{"compound": "La2Mg4IrPt intermetallic", "space_group": "Amm2", "method": "r2SCAN", "unscreened plasma energy of free electrons [eV]": 3.06, "least unscreened plasma energy over polarisations [eV]": 2.16, "lowest plasmon [eV]": 11.79, "plasmonic quality −ε1/ε2 at 633 nm": 0.04, "sunlight absorbed by an opaque piece [%]": 42, "daylight through a 10 nm film [%]": 26}
{"compound": "AlB2-type ErSi2", "method": "r2SCAN", "unscreened plasma energy of free electrons [eV]": 7.24, "least unscreened plasma energy over polarisations [eV]": 5.62, "lowest plasmon [eV]": 16.25, "plasmonic quality −ε1/ε2 at 633 nm": 0.78, "sunlight absorbed by an opaque piece [%]": 30, "daylight through a 10 nm film [%]": 19}
{"compound": "Au5InTe (gold indium telluride)", "space_group": "P4/mmm", "method": "r2SCAN", "unscreened plasma energy of free electrons [eV]": 5.76, "least unscreened plasma energy over polarisations [eV]": 5.69, "plasmonic quality −ε1/ε2 at 633 nm": 1.0, "sunlight absorbed by an opaque piece [%]": 28, "daylight through a 10 nm film [%]": 29, "width of hyperbolic range [eV]": 0.00}
{"compound": "Ca3Mg3InGa2", "space_group": "P-62m", "method": "r2SCAN", "unscreened plasma energy of free electrons [eV]": 3.97, "least unscreened plasma energy over polarisations [eV]": 2.83, "lowest plasmon [eV]": 11.61, "plasmonic quality −ε1/ε2 at 633 nm": 0.50, "sunlight absorbed by an opaque piece [%]": 36, "daylight through a 10 nm film [%]": 24}
{"compound": "Sr3Pd2Au9", "space_group": "Immm", "method": "r2SCAN", "unscreened plasma energy of free electrons [eV]": 4.07, "least unscreened plasma energy over polarisations [eV]": 3.37, "plasmonic quality −ε1/ε2 at 633 nm": 0.21, "sunlight absorbed by an opaque piece [%]": 43, "daylight through a 10 nm film [%]": 35, "width of hyperbolic range [eV]": 0.00}
{"compound": "Pd5Zn3 intermetallic", "space_group": "Pbam", "method": "r2SCAN", "unscreened plasma energy of free electrons [eV]": 3.92, "least unscreened plasma energy over polarisations [eV]": 3.29, "plasmonic quality −ε1/ε2 at 633 nm": 0.48, "sunlight absorbed by an opaque piece [%]": 35, "daylight through a 10 nm film [%]": 25, "width of hyperbolic range [eV]": 0.00}
{"compound": "TaNb2Mo5 intermetallic", "space_group": "I4/mmm", "method": "r2SCAN", "unscreened plasma energy of free electrons [eV]": 7.68, "least unscreened plasma energy over polarisations [eV]": 7.43, "lowest plasmon [eV]": 11.07, "plasmonic quality −ε1/ε2 at 633 nm": 0.13, "sunlight absorbed by an opaque piece [%]": 33, "daylight through a 10 nm film [%]": 18}
{"compound": "BaAgAu2Sn intermetallic", "space_group": "I-4m2", "method": "r2SCAN", "unscreened plasma energy of free electrons [eV]": 4.53, "least unscreened plasma energy over polarisations [eV]": 3.35, "plasmonic quality −ε1/ε2 at 633 nm": 0.56, "sunlight absorbed by an opaque piece [%]": 38, "daylight through a 10 nm film [%]": 34, "width of hyperbolic range [eV]": 0.00}
{"compound": "Sc2HfRu3 intermetallic", "space_group": "P4/mmm", "method": "r2SCAN", "unscreened plasma energy of free electrons [eV]": 6.51, "lowest plasmon [eV]": 11.85, "sunlight absorbed by an opaque piece [%]": 44, "daylight through a 10 nm film [%]": 27, "width of hyperbolic range [eV]": 0.00, "mean interband ε2 from 800 to 2500 nm": 9.5}
{"compound": "ordered MgIn0.5Ga0.5", "space_group": "P4/mmm", "method": "r2SCAN", "unscreened plasma energy of free electrons [eV]": 9.52, "least unscreened plasma energy over polarisations [eV]": 8.90, "lowest plasmon [eV]": 12.24, "plasmonic quality −ε1/ε2 at 633 nm": 0.31, "sunlight absorbed by an opaque piece [%]": 17, "daylight through a 10 nm film [%]": 13}
{"compound": "InSn2Bi", "space_group": "Pmmn", "method": "r2SCAN+rVV10", "unscreened plasma energy of free electrons [eV]": 7.40, "least unscreened plasma energy over polarisations [eV]": 7.01, "lowest plasmon [eV]": 13.36, "plasmonic quality −ε1/ε2 at 633 nm": 1.2, "sunlight absorbed by an opaque piece [%]": 17, "daylight through a 10 nm film [%]": 11}
{"compound": "CaNi2In9 intermetallic", "space_group": "P6/mmm", "method": "r2SCAN", "unscreened plasma energy of free electrons [eV]": 4.50, "lowest plasmon [eV]": 11.69, "plasmonic quality −ε1/ε2 at 633 nm": 0.71, "sunlight absorbed by an opaque piece [%]": 29, "daylight through a 10 nm film [%]": 18, "width of hyperbolic range [eV]": 0.00}
{"compound": "Sc6NiBi2", "space_group": "P-62m", "method": "r2SCAN", "unscreened plasma energy of free electrons [eV]": 2.12, "least unscreened plasma energy over polarisations [eV]": 1.45, "lowest plasmon [eV]": 14.28, "sunlight absorbed by an opaque piece [%]": 53, "daylight through a 10 nm film [%]": 33, "width of hyperbolic range [eV]": 0.00}
{"compound": "MoCuP2", "space_group": "P63/mmc", "method": "r2SCAN", "unscreened plasma energy of free electrons [eV]": 4.04, "least unscreened plasma energy over polarisations [eV]": 3.41, "lowest plasmon [eV]": 20.60, "sunlight absorbed by an opaque piece [%]": 50, "daylight through a 10 nm film [%]": 23, "width of hyperbolic range [eV]": 0.00}
{"compound": "Ir2ZnGe", "space_group": "P4/mmm", "method": "r2SCAN", "unscreened plasma energy of free electrons [eV]": 4.92, "least unscreened plasma energy over polarisations [eV]": 4.67, "lowest plasmon [eV]": 20.10, "sunlight absorbed by an opaque piece [%]": 44, "daylight through a 10 nm film [%]": 23, "width of hyperbolic range [eV]": 0.00}
{"compound": "YCo6Si6 (yttrium cobalt silicide)", "space_group": "P6/mmm", "method": "r2SCAN", "unscreened plasma energy of free electrons [eV]": 3.62, "least unscreened plasma energy over polarisations [eV]": 1.95, "lowest plasmon [eV]": 20.30, "sunlight absorbed by an opaque piece [%]": 47, "daylight through a 10 nm film [%]": 43, "width of hyperbolic range [eV]": 0.38}